BaGeBr4 (P4/nmm); LDA; m_e*: 0.39 m_0
Cs2LiInCl6 (R-3m), +1.6% biaxial strain in the (0001) plane, other dimensions held; r²SCAN; m_e*: 0.84 m_0
monoclinic ScAl5N6 (scandium aluminum nitride) (C2/m), +2% [010] uniaxial strain, lateral dimensions fixed; mBJ; m_e*: 0.63 m_0
fluorite MgF2 (Fm-3m), -3% [110] uniaxial strain, lateral dimensions fixed; vdW-DF-cx; m_e*: 0.49 m_0
hexagonal ordered InGa0.5Al0.5O3 (P-6m2), under uniaxial strain of +0.8% in the [0001] direction; SCAN; m_e*: 0.24 m_0
MgSnO2 (P4mm); LDA (remark: doubtful); m_e*: 0.60 m_0
Sr2HfZrO6 (I4/m), +1.6% biaxial strain in the (001) plane; LDA; m_e*: 0.62 m_0
monoclinic ordered W0.5Mo0.5O3 (P21); PBEsol (remark: doubtful); m_e*: 0.47 m_0
monoclinic Zn3Bi2S2Cl8 (C2/m); LDA (remark: doubtful); m_e*: 0.65 m_0
cubic CsRbPtI6 (cesium rubidium platinum iodide) (F-43m), -1.6% (111) biaxial strain; AM05; m_e*: 0.36 m_0
monoclinic GeSi11 (Cm), +3.6% (001) biaxial strain; optB88-vdW (remark: doubtful: the gap is so narrow that the bands may be inverted); m_e*: 0.28 m_0
cubic Cs2NaInCl6 (cesium sodium indium chloride) (Fm-3m); PBEsol; m_e*: 0.42 m_0